Task: estimate the r2SCAN+rVV10 with the gap of HSE06, with independent particles result for chalcopyrite zinc germanium phosphide (I-42d, tetragonal).
Answer: film extinction coefficient at 193 nm 2.92 and thin-film refractive index (n) at λ = 193 nm 2.03

Q: What does r2SCAN+rVV10 give for SnSeS (10-13) (P3m1, trigonal)?
A: The surface energy per unit area is 0.36 J/m^2.